crystal; case; theory; remark; Al 2p3/2 relative binding energy (substrate line set to zero) [eV]
a-Al2O3 (7.2 OH/nm²); "surface Al atom (bonded to 5 O, and to O of the adsorbate; 1.9 Å below the adsorbate-free surface's top heavy atom) beside intact adsorbed acetic acid, adsorbed at a surface density of 0.90 × 10¹⁴ per cm²"; HSE06 ΔSCF on r²SCAN+rVV10 geometries; "one small patch, and a learned potential made the glass; the surface is metastable, as it has a lower form"; 0.72